Calculations on the SnSe₂/In₂Te₃ heterobilayer with polar α-In₂Se₃-type In₂Te₃ (2×2 top layer, 30° interlayer rotation, √3×√3 polar bottom layer strained to fit, its intrinsic dipole pointing to SnSe₂ above its fourfold side) with rev-vdW-DF2 (remark: not checked against measurements; rough, as the gap is nearly or fully closed) yield an electric potential of the vacuum above relative to the vacuum below of 0.322 V.
With HSE06-D3(BJ) on r2SCAN+rVV10 geometries, we obtain for monolayer HfS2 on a polar monolayer of CuBiP2S6 (√3×√3 on 1×1 cells, rotated by 30°, the polar layer strained to fit, the polar layer's dipole towards HfS2, which lies on its side with the Cu) (remark: not checked against measurements) an electric potential of the vacuum above relative to the vacuum below of 0.350 V.
With HSE06-D3(BJ) on r2SCAN+rVV10 geometries, we obtain for monolayer SnS2 on a polar monolayer of CuGaP2Se6 (√3×√3 on 1×1 cells, rotated by 30°, the polar layer strained to fit, the polar layer's dipole towards SnS2, which lies on its side with the Cu) (remark: not checked against measurements) an electric potential of the vacuum above relative to the vacuum below of 0.245 V.
Calculations on monolayer ZrSe2 on a polar monolayer of α-In2Se3-type Ga2Se3 (1×1 on 1×1 cells, the polar layer strained to fit, the polar layer's dipole towards ZrSe2, which lies on its fourfold side) with r2SCAN+rVV10 (remark: not checked against measurements; rough, as the gap is nearly or fully closed) yield an electric potential of the vacuum above relative to the vacuum below of 1.187 V.
With HSE06-D3(BJ) on r2SCAN+rVV10 geometries, we obtain for the PtSe₂/Al₂Se₃ heterobilayer with polar α-In₂Se₃-type Al₂Se₃ (cells: 1×1 on 1×1, polar layer: strained to match, dipole toward PtSe₂, fourfold side at the interface) (remark: not checked against measurements) an electric potential of the vacuum above relative to the vacuum below of 1.879 V.
With HSE06-D3(BJ) on r2SCAN+rVV10 geometries, we obtain for monolayer GaS on a polar monolayer of CuGaP2Se6 (√3×√3 on 1×1 cells, rotated by 30°, the polar layer strained to fit, the polar layer's dipole towards GaS, which lies on its side with the Cu) (remark: not checked against measurements) an electric potential of the vacuum above relative to the vacuum below of 0.313 V.
With optB86b-vdW, we obtain for polar α-In₂Se₃-type monolayer Ga₂Se₃ carrying a GaSe-type InS monolayer on top (InS in the GaSe structure on the sixfold side of the polar layer, whose dipole points away from it, 1×1 on 1×1 cells, polar layer strained to fit) (remark: not checked against measurements) an electric potential of the vacuum above relative to the vacuum below of -1.037 V.